[PBEsol] AlGa5N6 (Cmmm): lowest optical phonon at the zone centre (negative if imaginary) = 154.4 cm⁻¹
[mBEEF] RuVNb (I4mm): computed band gap = 0.00 eV